{"compound": "RbTi₃TaSi₆As₂", "space_group": "Amm2", "method": "r²SCAN", "formation enthalpy [eV atom⁻¹]": -0.6}